Calculations on an O atom (bonded to 2 Ga and 1 Zn; to 2 Ga and 2 Zn without the defect; 2.79 Å from the defect) at an O vacancy (charge +2; the missing O was bonded to 2 In, 1 Ga and 1 Zn; nearest metals In at 2.4 Å, In at 2.5 Å, Zn at 2.5 Å, Ga at 2.9 Å and Ga at 3.4 Å) in amorphous InGaZnO4 cooled from the melt at 3 K/ps with DFT-r2SCAN (remark: not checked against measurements; a learned potential made the glass; without the cell's charged background, about 0.2 eV higher per unit of positive charge; with the core hole its sign may differ) yield an initial-state O 1s binding-energy shift (relative to its element's mean in the defect-free film) of 0.27 eV and an initial-state O 1s binding-energy shift (relative to the same atom without the defect) of -0.55 eV.
With HSE06-D3(BJ)//r2SCAN+rVV10, we obtain for the reaction [C6H14Si]H* + RuO4 → [C6H14Si]ORuO2(OH)* at a full inhibitor layer of butyl(dimethylamino)dimethylsilane (bound by SiMe2(nBu)(NMe2) + H* → SiC6H15* + C2H7N; 0.7 per nm²) on methylated amorphous SiO2 (a model of SiOCH), with 2.8 Si-CH3 and 1.4 OH per nm² (1.45 nm² cell) (remark: not checked against measurements; its electronic state is in doubt; one patch of a glass that a learned potential made; the slab may have a lower form) a transition-state energy (relative to the separated reactants) of 0.51 eV and an activation barrier (from the adsorbed state) of 1.03 eV.